a-Ta2O5 with a surface OH coverage of 4.7 per nm², reaction Ru(PhEt)(Et-chd) → Ru(PhEt)* + Et-chd (Ru(PhEt)(Et-chd) = (1-ethyl-1,4-cyclohexadiene)(ethylbenzene)ruthenium), 1.27 nm² surface unit cell, gas-phase pressure of 10 Pa by transition-state theory on r2SCAN+rVV10 (remark: this method missed its lab check on sticking probabilities; a lower path may exist; a structure isn't fully relaxed; one patch of a glass that a learned potential made; the saddle may be that of another motion; the slab has a lower form; with estimated vibrations) → log10 of the prefactor of the reaction from the adsorbed state in s⁻¹ (250 °C) 11.7, log10 of the rate constant of the reaction from the adsorbed state in s⁻¹ (250 °C) -14.2
Si(100)-(2×1), with one H on each dimer atom, reaction MoO2Br2 → MoO2Br* + Br* (opening one of the surface's Si-Si bonds), 1.18 nm² cell, gas at 10 Pa by transition-state theory on r2SCAN+rVV10 (remark: this method missed its lab check on sticking probabilities; a lower path may exist; with estimated vibrations) → log10 of the prefactor of the reaction from the adsorbed state in s⁻¹ (250 °C) 12.2, log10 of the rate constant of the reaction from the adsorbed state in s⁻¹ (250 °C) -5.5
bare W(110), reaction HfCp(NMe2)3 → C11H22HfN3* + H* (by C-H scission; HfCp(NMe2)3 = (cyclopentadienyl)tris(dimethylamido)hafnium) at a full inhibitor layer of octylphosphonic acid (bound by OctPO3H2 → PC8H18O3* + ½ H2; 5.4 per nm²), 1.48 nm² cell, gas at 10 Pa by transition-state theory on r2SCAN+rVV10 (remark: not checked against measurements; a surface atom is drawn up, over an unknown barrier; from a constrained structure, not a true saddle; with estimated vibrations) → log10 of the prefactor of the reaction from the adsorbed state in s⁻¹ (250 °C) 8.2, log10 of the rate constant of the reaction from the adsorbed state in s⁻¹ (250 °C) -101.7
a-Al2O3 with a surface OH coverage of 7.2 per nm², reaction [CHO2]* + MoCl5 → Cl* + [CHO2]MoCl4* at a full inhibitor layer of HCOOH (bound by HCOOH + OH* → CHO2* + H2O; 4.5 per nm²), less one molecule per cell,, 1.11 nm² surface unit cell, gas-phase pressure of 10 Pa by transition-state theory on r2SCAN+rVV10 (remark: not checked against measurements; one patch of a glass that a learned potential made; the slab has a lower form; with estimated vibrations) → log10 of the prefactor of the reaction from the adsorbed state in s⁻¹ (400 °C) 13.2, log10 of the rate constant of the reaction from the adsorbed state in s⁻¹ (400 °C) 1.4
clean copper (111) surface, reaction [C4H9S]* + RuCp2 → C5H5* + [C4H9S]Ru(C5H5) (RuCp2 = bis(cyclopentadienyl)ruthenium) at a full inhibitor layer of butanethiol (bound by BuSH → C4H9S* + ½ H2; 6.1 per nm²), less one molecule per cell,, 1.48 nm² surface unit cell, gas-phase pressure of 10 Pa by transition-state theory on r2SCAN+rVV10 (remark: not checked against measurements; from a constrained structure, not a true saddle; the products lie above the transition state; the top may be a constrained point on the way into the layer; with estimated vibrations) → log10 of the prefactor of the reaction from the adsorbed state in s⁻¹ (250 °C) 12.7, log10 of the rate constant of the reaction from the adsorbed state in s⁻¹ (250 °C) -11.5
clean ruthenium (0001) surface, reaction EtI → I* + C2H5* (EtI = iodoethane), 1.01 nm² surface unit cell, gas-phase pressure of 10 Pa by transition-state theory on r2SCAN+rVV10 (remark: this method missed its lab check on sticking probabilities; with estimated vibrations) → log10 of the prefactor of the reaction from the adsorbed state in s⁻¹ (250 °C) 13.5, log10 of the rate constant of the reaction from the adsorbed state in s⁻¹ (250 °C) 12.3
a-TiO2 with a surface OH coverage of 4.1 per nm², reaction Ru(tmm)(CO)3 → Ru(tmm)(CO)2* + CO (Ru(tmm)(CO)3 = tricarbonyl(trimethylenemethane)ruthenium) at a full inhibitor layer of acetylacetone (enol) (bound by Hacac + OH* → C5H7O2* + H2O; 2.0 per nm²), 1.46 nm² surface unit cell, gas-phase pressure of 10 Pa by transition-state theory on r2SCAN+rVV10 (remark: not checked against measurements; an unconfirmed saddle; one patch of a glass that a learned potential made; with estimated vibrations) → log10 of the prefactor of the reaction from the adsorbed state in s⁻¹ (250 °C) 12.7, log10 of the rate constant of the reaction from the adsorbed state in s⁻¹ (250 °C) -7.3
hydroxylated m-ZrO2(-111) slab carrying 4.5 bridging OH per nm², reaction HfCp2Me2 → Hf(C5H5)2Me* + Me* (HfCp2Me2 = bis(cyclopentadienyl)dimethylhafnium), 1.33 nm² surface unit cell, gas-phase pressure of 10 Pa by transition-state theory on r2SCAN+rVV10 (remark: this method missed its lab check on sticking probabilities; a lower path may exist; includes a rearrangement of the surface; with estimated vibrations) → log10 of the prefactor of the reaction from the adsorbed state in s⁻¹ (250 °C) 12.0, log10 of the rate constant of the reaction from the adsorbed state in s⁻¹ (250 °C) 6.7
a-WO3 with 4.1 OH/nm² (W native oxide model), reaction Hf(NMe2)4 → HfC8H24N4(H2)* (in which the surface's O-H bond parts, with what it took from the surface in brackets; Hf(NMe2)4 = tetrakis(dimethylamido)hafnium) at a full inhibitor layer of acetic acid (bound by AcOH + OH* → C2H3O2* + H2O; 3.4 per nm²), less one molecule per cell,, 1.46 nm² surface unit cell, gas-phase pressure of 10 Pa by transition-state theory on r2SCAN+rVV10 (remark: not checked against measurements; one patch of a glass that a learned potential made; with estimated vibrations) → log10 of the prefactor of the reaction from the adsorbed state in s⁻¹ (250 °C) 13.1, log10 of the rate constant of the reaction from the adsorbed state in s⁻¹ (250 °C) 6.1
clean molybdenum (110) surface, reaction Mo(CO)6 → Mo(CO)5* + CO* at a full inhibitor layer of HCOOH (bound by HCOOH → CHO2* + ½ H2; 7.2 per nm²), less one molecule per cell,, 1.54 nm² surface unit cell, gas-phase pressure of 10 Pa by transition-state theory on r2SCAN+rVV10 (remark: not checked against measurements; from a constrained structure, not a true saddle; the inhibitors move aside, over an unknown barrier; the top may be a constrained point on the way into the layer; with estimated vibrations) → log10 of the prefactor of the reaction from the adsorbed state in s⁻¹ (250 °C) 13.1, log10 of the rate constant of the reaction from the adsorbed state in s⁻¹ (250 °C) -4.2
a-HfO2 with a surface OH coverage of 6.7 per nm², reaction [C4H9S]* + HfI4 → I* + [C4H9S]HfI3 at a full inhibitor layer of butanethiol (bound by BuSH + OH* → C4H9S* + H2O; 3.3 per nm²), less one molecule per cell,, 1.19 nm² surface unit cell, gas-phase pressure of 10 Pa by transition-state theory on r2SCAN+rVV10 (remark: not checked against measurements; from a constrained structure, not a true saddle; one patch of a glass that a learned potential made; with estimated vibrations) → log10 of the prefactor of the reaction from the adsorbed state in s⁻¹ (250 °C) 13.1, log10 of the rate constant of the reaction from the adsorbed state in s⁻¹ (250 °C) 11.4
a-SiO2 with a surface OH coverage of 4.1 per nm², reaction O-[C3H9Si]* + HfCpCl3 → O-Hf(C5H5)Cl2* + [C3H9Si]Cl (HfCpCl3 = trichloro(cyclopentadienyl)hafnium) at a full inhibitor layer of (dimethylamino)trimethylsilane (bound by SiMe3(NMe2) + H* → SiC3H9* + C2H7N; 2.8 per nm²), less one molecule per cell,, 1.45 nm² surface unit cell, gas-phase pressure of 10 Pa by transition-state theory on r2SCAN+rVV10 (remark: not checked against measurements; one patch of a glass that a learned potential made; the slab has a lower form; with estimated vibrations) → log10 of the prefactor of the reaction from the adsorbed state in s⁻¹ (250 °C) 12.0, log10 of the rate constant of the reaction from the adsorbed state in s⁻¹ (250 °C) -5.6
amorphous Si3N4 surface with 4.3 NH2 nm⁻² and 4.3 NH nm⁻², reaction Ru(tmm)(CO)3 → Ru(tmm)(CO)2* + CO (Ru(tmm)(CO)3 = tricarbonyl(trimethylenemethane)ruthenium) at a full inhibitor layer of 2,2,6,6-tetramethyl-3,5-heptanedione (enol) (bound by Hthd + NH2* → C11H19O2* + NH3; 1.7 per nm²), 1.16 nm² surface unit cell, gas-phase pressure of 10 Pa by transition-state theory on r2SCAN+rVV10 (remark: not checked against measurements; from a constrained structure, not a true saddle; its edge-sharing tetrahedra may be unusually reactive; one patch of a glass that a learned potential made; the slab has a lower form; with estimated vibrations) → log10 of the prefactor of the reaction from the adsorbed state in s⁻¹ (250 °C) 13.5, log10 of the rate constant of the reaction from the adsorbed state in s⁻¹ (250 °C) -35.6
Ru(0001) surface covered by disordered RuO2 with 3.8 OH/nm² (Ru native-oxide model), reaction Ru(tmm)(CO)3 → Ru(tmm)(CO)2* + CO (Ru(tmm)(CO)3 = tricarbonyl(trimethylenemethane)ruthenium) at a full inhibitor layer of bis(dimethylamino)dimethylsilane (bound by SiMe2(NMe2)2 + H* → SiC4H12N* + C2H7N; 1.9 per nm²), 1.57 nm² surface unit cell, gas-phase pressure of 10 Pa by transition-state theory on r2SCAN+rVV10 (remark: not checked against measurements; a spectator ligand has slipped on or left its metal; from a constrained structure, not a true saddle; one patch of a glass that a learned potential made; the constraint may raise the top; the true top may be higher; with estimated vibrations) → log10 of the prefactor of the reaction from the adsorbed state in s⁻¹ (250 °C) 12.4, log10 of the rate constant of the reaction from the adsorbed state in s⁻¹ (250 °C) -11.9
bare Ir(111), reaction Ru(tmm)(CO)3 → Ru(tmm)(CO)2* + CO* (Ru(tmm)(CO)3 = tricarbonyl(trimethylenemethane)ruthenium), 1.02 nm² cell, gas at 10 Pa by transition-state theory on r2SCAN+rVV10 (remark: this method missed its lab check on sticking probabilities; the adsorbed molecule has a nearly broken bond) → log10 of the prefactor of the reaction from the adsorbed state in s⁻¹ (250 °C) 11.8, log10 of the rate constant of the reaction from the adsorbed state in s⁻¹ (250 °C) 7.4
bare TiN(100), reaction Mo(PhEt)2 → Mo(PhEt)* + PhEt* (Mo(PhEt)2 = bis(ethylbenzene)molybdenum) at a full inhibitor layer of acetic acid (bound by AcOH → C2H3O2* + ½ H2; 5.6 per nm²), 1.78 nm² cell, gas at 10 Pa by transition-state theory on r2SCAN+rVV10 (remark: not checked against measurements; from a constrained structure, not a true saddle; its electronic state is in doubt; with estimated vibrations) → log10 of the prefactor of the reaction from the adsorbed state in s⁻¹ (250 °C) 12.8, log10 of the rate constant of the reaction from the adsorbed state in s⁻¹ (250 °C) -53.3